Computed values

formula  space group  theory  result  experimental value
In$_4$CuLa  Cmcm, orthorhombic  r²SCAN  crystal density 7.71 g/cm³; energy relative to the most stable decomposition products 1 meV per atom; cohesive energy 3.33 eV/atom; electronic DOS g(E$_F$) 0.32 per eV per atom  -
Cd$_4$MgS$_5$  I$\bar{4}$, tetragonal  r²SCAN  crystal density 4.25 g/cm³; energy relative to the most stable decomposition products 8 meV per atom; cohesive energy 3.05 eV/atom  -
Ca12V7WO32  P1  PBE0  crystal density 3.80 g/cm³; energy relative to the most stable decomposition products 31 meV per atom  -
CdMgTe$_2$  P$\bar{4}$m2, tetragonal  r2SCAN+rVV10  crystal density 4.79 g/cm³; energy relative to the most stable decomposition products 3 meV per atom; cohesive energy 2.79 eV/atom  -
PbGe$_7$  P$\bar{4}$3m, cubic  r2SCAN+rVV10  crystal density 6.03 g/cm³; energy relative to the most stable decomposition products 115 meV per atom; cohesive energy 3.83 eV/atom; electronic DOS g(E$_F$) 0.02 per eV per atom  -
Zr2MoO6  P-1  r2SCAN+U  crystal density 6.08 g/cm³; energy relative to the most stable decomposition products 74 meV per atom  -
Ti$_3$HfC$_4$  Pm$\bar{3}$m, cubic  r²SCAN  crystal density 7.12 g/cm³; energy relative to the most stable decomposition products 54 meV per atom; cohesive energy 7.31 eV/atom; electronic DOS g(E$_F$) 0.11 per eV per atom  -
ZrMoO4  I41/amd  r²SCAN  crystal density 6.63 g/cm³; energy relative to the most stable decomposition products 128 meV per atom; cohesive energy 6.58 eV/atom  -
SrMn$_2$P$_2$O$_8$  P$\bar{1}$, triclinic  r2SCAN+U  crystal density 3.74 g/cm³; energy relative to the most stable decomposition products -7 meV per atom  -
Rh$_6$SrSb$_4$  P$\bar{6}$m2, hexagonal  r²SCAN  crystal density 9.76 g/cm³; energy relative to the most stable decomposition products -13 meV per atom; cohesive energy 4.66 eV/atom; electronic DOS g(E$_F$) 0.53 per eV per atom  -
W$_2$Y$_2$O$_7$  R3m, rhombohedral  r²SCAN  crystal density 8.11 g/cm³; energy relative to the most stable decomposition products 175 meV per atom; cohesive energy 6.83 eV/atom  -
BaLiN  Pnma, orthorhombic  r²SCAN  crystal density 4.72 g/cm³; energy relative to the most stable decomposition products 34 meV per atom; cohesive energy 3.32 eV/atom  -
ZnCdAu$_2$  P4/mmm, tetragonal  r²SCAN  crystal density 13.81 g/cm³; energy relative to the most stable decomposition products 0 meV per atom; cohesive energy 2.57 eV/atom; electronic DOS g(E$_F$) 0.23 per eV per atom  -
Nb$_3$ZrC$_4$  R$\bar{3}$m, rhombohedral  r²SCAN  crystal density 7.44 g/cm³; energy relative to the most stable decomposition products 9 meV per atom; cohesive energy 7.67 eV/atom; electronic DOS g(E$_F$) 0.34 per eV per atom  -
InScS$_3$  I4$_1$/amd, tetragonal  r²SCAN  crystal density 3.63 g/cm³; energy relative to the most stable decomposition products 29 meV per atom; cohesive energy 4.51 eV/atom  -
MoWO$_6$  Amm2, orthorhombic  r²SCAN  crystal density 5.53 g/cm³; energy relative to the most stable decomposition products 7 meV per atom; cohesive energy 6.01 eV/atom  -
TiHf$_3$N$_2$  Pm, monoclinic  r²SCAN  crystal density 11.60 g/cm³; energy relative to the most stable decomposition products 34 meV per atom; cohesive energy 6.91 eV/atom; electronic DOS g(E$_F$) 0.41 per eV per atom  -
orthorhombic CrGdO$_3$  -  r²SCAN  crystal density 7.67 g/cm³; energy relative to the most stable decomposition products -76 meV per atom; cohesive energy 6.36 eV/atom  density 7.662 g/cm³ (perovskite, from unit-cell volume)
ScBaO$_3$  Pm$\bar{3}$m, cubic  r²SCAN  crystal density 5.25 g/cm³; energy relative to the most stable decomposition products 101 meV per atom; cohesive energy 5.96 eV/atom; electronic DOS g(E$_F$) 0.69 per eV per atom  -
Al$_2$Ag$_{10}$Ca  Fmmm, orthorhombic  r²SCAN  crystal density 8.15 g/cm³; energy relative to the most stable decomposition products 21 meV per atom; cohesive energy 3.03 eV/atom; electronic DOS g(E$_F$) 0.28 per eV per atom  -
ZrLa$_2$N$_3$  P$\bar{3}$m1, trigonal  r²SCAN  crystal density 7.18 g/cm³; energy relative to the most stable decomposition products 50 meV per atom; cohesive energy 6.29 eV/atom; electronic DOS g(E$_F$) 0.23 per eV per atom  -
ScBi$_3$O$_6$  R$\bar{3}$, rhombohedral  r²SCAN  crystal density 8.33 g/cm³; energy relative to the most stable decomposition products 106 meV per atom; cohesive energy 4.61 eV/atom  -
Sr2Sc2O5  Ima2  r2SCAN+rVV10  crystal density 4.32 g/cm³; energy relative to the most stable decomposition products 45 meV per atom; cohesive energy 6.47 eV/atom  -
RhNi$_3$CaC  P6/mmm, hexagonal  r2SCAN+rVV10  crystal density 7.35 g/cm³; energy relative to the most stable decomposition products 55 meV per atom; cohesive energy 5.22 eV/atom; electronic DOS g(E$_F$) 0.58 per eV per atom  -
Zn$_4$Co$_2$Ti$_5$  I4/mmm, tetragonal  r²SCAN  crystal density 6.41 g/cm³; energy relative to the most stable decomposition products 45 meV per atom; cohesive energy 3.80 eV/atom; electronic DOS g(E$_F$) 0.43 per eV per atom  -
Ni$_6$YGe$_4$  P$\bar{6}$m2, hexagonal  r²SCAN  crystal density 8.21 g/cm³; energy relative to the most stable decomposition products 7 meV per atom; cohesive energy 4.78 eV/atom; electronic DOS g(E$_F$) 0.57 per eV per atom  -
Tl$_5$Te$_3$  I4/mcm, tetragonal  r2SCAN+rVV10  crystal density 9.20 g/cm³; energy relative to the most stable decomposition products -12 meV per atom; cohesive energy 2.75 eV/atom; electronic DOS g(E$_F$) 0.31 per eV per atom  density 9.29 g/cm³ (Cr5B3 type, X-ray density, X-ray diffraction)
Al$_{47}$MgSc$_{16}$  I4/mmm, tetragonal  r²SCAN  crystal density 3.04 g/cm³; energy relative to the most stable decomposition products 2 meV per atom; cohesive energy 4.14 eV/atom; electronic DOS g(E$_F$) 0.31 per eV per atom  -
Sc7In8VSe16  C2/m  HSEsol  crystal density 5.47 g/cm³; energy relative to the most stable decomposition products 72 meV per atom  -
TiGeTe$_6$  C2/m, monoclinic  r2SCAN+rVV10  crystal density 6.18 g/cm³; energy relative to the most stable decomposition products -13 meV per atom; cohesive energy 3.34 eV/atom  TiGeTe6 (monoclinic): density 6.39 g/cm³ (single crystal, 113 K, X-ray density)
Re$_2$NaO$_6$  P4/mmm, tetragonal  r²SCAN  crystal density 7.48 g/cm³; energy relative to the most stable decomposition products 27 meV per atom; cohesive energy 5.53 eV/atom; electronic DOS g(E$_F$) 0.23 per eV per atom  -
TiDyO$_3$Cl  C2/m, monoclinic  HSE  crystal density 5.46 g/cm³; energy relative to the most stable decomposition products -16 meV per atom  -